Within r2SCAN+D3(BJ), S5 Se5 Sn3 Zr2 (P3m1) is found to have a length of lattice vector a of 3.740 angstrom and a c of 30.30 angstrom.
Pt3SeTe5 (P31m) was studied in DFT (r2SCAN), where its density of electronic states g(E) within roughly 0.4 eV on either side of the Fermi level equals 0.338 states/eV per atom.
Within DFT (r2SCAN), the neutral molybdenum vacancy (next to 1 Al, 10 Mo and 3 Ti) in Al1 Mo6 Ti1 (C2/m) (24-atom cell, μ$_{i}$ = μ$_{i}$(pure element)) is found to have a defect formation energy of 3.62 eV.
Cl substituting for Se (next to 1 Cr, 3 Na and 2 Sc) in Na2ScCrSe4 (P2/m) (1 in 16) was studied in DFT (LDA), where its calculated widest band gap in the vicinity of the Fermi level equals 0.424 eV and its calculated energy gap between occupied and unoccupied states equals 0.000 eV.
Within DFT (LDA), a (111)-oriented surface of Ir3 Ru1 (Pm$\bar{3}$m) (6.6 Å slab) is found to have a density of electronic states g(E) within roughly 0.2 eV on either side of the Fermi level of 1.296 states/eV per atom.
Ag1 Cu3 O4 (Pmmm) was studied in DFT (r2SCAN), where its V/N equals 11.6 A^3/atom.
La1 Po1 (Fm$\bar{3}$m) was studied in HISS, where its calculated bandgap energy equals 0.00 eV.
A (100)-oriented surface of Ag4 Cu3 (I4mm) (5.6 Å slab) was studied in r2SCAN+SOC (remark: doubtful: the cells may differ in a second way, such as a distortion that only some of them made, so their differences needn't come from the stated change), where its E$_{vac}$ − E$_{F}$ equals 4.38 eV.
As1 Si2 Sr5 (Fmmm) was studied in DFT (PBEsol), where its density of electronic states g(E) within roughly 0.4 eV on either side of the Fermi level equals 0.369 states/eV per atom.
A (101)-oriented surface of Cu1 Sb2 Yb1 (P4/nmm) (11.7 Å slab) was studied in DFT (r2SCAN) (remark: doubtful), where its surface energy γ equals 0.67 J m-2.
Within hybrid DFT (HSE06), an aluminum substitutional on platinum (12-fold site) in P1 Pt3 Sr1 (C2/m) (on 1 of 18 sublattice sites) (remark: doubtful: it includes the strain energy of another functional's geometry) is found to have a substitution energy of 0.15 eV.
C2 Nb2 Ta1 (R$\bar{3}$m) was studied in hybrid DFT (HSE06), where its calculated bandgap energy equals 0.00 eV.
Within hybrid DFT (HSE06), N3 O2 Zr8 (C2/m) (remark: doubtful: it includes the strain energy of another functional's geometry) is found to have an E$_{f}$ of -1.73 eV atom⁻¹.
The (010) surface of La2OS2 (Cmc21) (7.6 Å film) was studied in MVS, where its valence band maximum below the vacuum level equals 5.12 eV.
A (100)-oriented surface of N4 Nb2 V1 Zr1 (Imm2) (5.9 Å slab) was studied in hybrid DFT (HSE06) (remark: doubtful: it includes the strain energy of another functional's geometry), where its surface energy γ equals 2.59 J m-2.
A lutetium substitutional on scandium (next to 2 In and 10 Sc) in In1 Sc7 (Fm$\bar{3}$m) (on 1 of 28 sublattice sites) was studied in PET-OMat-S (machine-learned potential), where its substitution energy equals 0.05 eV.